Computed values

When O vacancy in a-InGaZnO4 (168-atom supercell, sample 6, E_F at the CBM, referenced to ½O2) is calculated with r2SCAN meta-GGA (remark: a learned potential made the glass; not checked against measurements), the sum of the lowest formation energy and the long-range migration barrier, charge +2 is 3.44 eV.